{"formula": "cyclo[CCHCH(O)CH2CH2CH]* + O* → cyclo[CCCH2CH2CH(O)CH]* + OH* on W(110)", "xc": "harmonic transition-state theory on RPBE//rev-vdW-DF2", "lg(kf/s⁻¹) at 200 °C, site-normalised, unit coverages": 2.1, "lg(kf/s⁻¹) at 300 °C, site-normalised, unit coverages": 4.1, "lg(kf/s⁻¹) at 400 °C, site-normalised, unit coverages": 5.5, "log10 kb (s⁻¹ per site, unit coverages) at 300 °C": 7.4}
{"formula": "tetragonal lead titanium oxide", "case": "W_Ti, atoms exchanged with reservoirs of the pure elements", "xc": "r2SCAN with HSE06 band edges", "remark": "not checked against measurements", "defect formation energy E^f for a mid-gap Fermi level [eV]": 2.68, "thermodynamically stable charge state at EF = E_VBM + Eg/2 [e]": 2}
{"formula": "amorphous In-Ga-Zn-O (In:Ga:Zn = 1:2:1)", "case": "Zn atom (bonded to 4 O at 1.92 to 2.06 Å), pristine, quenched model 1", "xc": "HSE06 on r2SCAN geometries", "remark": "such values missed their lab check; a learned potential made the glass; the sign means little, as η is near 1", "⁶⁷Zn C_Q [MHz]": 19.6}
{"formula": "gas-phase oxygen atom transfer reaction OsO4 + CO → OsO3 + CO2", "xc": "transition-state theory with Eckart tunneling on ωB97M-V//ωB97X-D3(BJ)", "remark": "this method missed its lab check on rates; spin-contaminated", "common logarithm of the high-pressure limiting rate coefficient in cm³ molecule⁻¹ s⁻¹ at 100 °C": -36.2, "common logarithm of the high-pressure limiting rate coefficient in cm³ molecule⁻¹ s⁻¹ at 200 °C": -31.2, "common logarithm of the high-pressure limiting rate coefficient in cm³ molecule⁻¹ s⁻¹ at 300 °C": -27.8, "common logarithm of the high-pressure limiting rate coefficient in cm³ molecule⁻¹ s⁻¹ at 400 °C": -25.5}